Simulation summary

formula	space group	system	observed	theory	remark	work function [eV]
NdScGe(0 0 1) surface	I4/mmm	thickness t = 7.9 Å	-	PBEsol+SOC	-	2.26
In8Sn3	C2/m	(110) surface, 8.7 Å film	-	PBEsol	-	3.95
ordered Zr0.5Ti1.5Ge(1 0 0) surface	I4mm	thickness t = 7.4 Å	-	PBEsol	-	3.89
InAu2SnBi(0 1 0) surface	C2/m	thickness t = 4.4 Å	-	PBEsol	-	4.04
LaSn(0 0 1) surface	Cmcm	thickness t = 11.0 Å	-	PBEsol	-	3.25
9R Li	R-3m	(0001) surface, 7.4 Å film	Li (bcc, Im-3m): work function 2.9 eV (polycrystal, field emission)	r2SCAN	-	3.42
Ag6Cu(11-20) surface	R-3m	thickness t = 7.1 Å	-	r2SCAN	-	4.12
HfPt2Au	-	(110) thin film, slab thickness of about 12 Å	-	PBEsol	-	4.90
CoAl5	P-3m1	(11-20) surface, 8.4 Å film	-	v2-sregTM	doubtful	4.06
Mn3CoSi	P213	(001) surface, 11.9 Å film	-	PBEsol	doubtful: the cells may be in different spin or electronic states, so their differences needn't come from the stated change	4.34
BaCaGa(1 0 1) surface	P4/nmm	thickness t = 4.3 Å	-	r2SCAN	-	2.36
Sc3Rh2PdGa3(10-10) surface	P-62m	thickness t = 18.6 Å	-	optB88-vdW	-	4.02
TiMo6(0 0 1) surface	Fmmm	thickness t = 15.4 Å	-	LDA	-	5.09
Mg2NbPd3(1 0 1) surface	P4/mmm	thickness t = 14.1 Å	-	r2SCAN	-	3.88
V3AsN(1 1 0) surface	Cmcm	thickness t = 5.9 Å	-	HSE06	-	3.84
MgLaRhGe2	I-4m2	(100) surface, 6.2 Å film	-	PBEsol	-	3.69
YIr4Ga6	I-42m	(001) surface, 9.2 Å film	-	HSE06	-	4.58
SnAu	-	(110) thin film, ~15 Å thick, outermost Sn replaced by Bi	-	HSE06	-	4.15
Ca3Y(0 0 1) surface	P4/nmm	thickness t = 21.5 Å	-	HISS	-	2.83
CaPd2PAs	I4mm	(100) surface, 4.2 Å film	-	r2SCAN+D3(BJ)	-	3.94
ScGeTe(1 0 0) surface	P4/nmm	thickness t = 9.6 Å	-	r2SCAN	-	4.57
In3Cu2Co2Sb3(11-20) surface	P3m1	thickness t = 6.2 Å	-	HSE06	-	4.13
AuAg5	P4/mmm	(110) surface, 6.1 Å film	-	AM05	-	4.25
NpAl4	Imma	(100) surface, 8.8 Å film	-	PBEsol	not the ground state	3.78
LiUN2(0 0 1) surface	I4_1/amd	thickness t = 13.8 Å	-	LDA	-	2.19
CaCu4Zn4	-	(101) thin film, ca. 11 Å thick, in the ordered crystal's own setting, outermost Cu sites occupied by Mn	-	PBEsol	-	3.98
Ag4CuIn3(11-20) surface	P3m1	thickness t = 4.6 Å	-	HSE06	-	4.39
Ni6SnSe2	I4mm	(100) surface, 7.3 Å film	-	PBEsol	-	4.66
Ba2AuSe(0 0 1) surface	Pmmn	thickness t = 9.4 Å	-	r2SCAN	-	2.24
MnNi4Ge(1 0 0) surface	C2/m	thickness t = 15.0 Å	-	r2SCAN	-	4.31
CdSn4Se5	-	(001) thin film, ≈15-Å-thick layer, film plane {100} in the underlying cubic frame, outermost Se exchanged for Te	-	PBEsol	doubtful	4.14
SrNi2Ge(11-20) surface	R-3m	thickness t = 4.1 Å	-	OFR2	-	3.37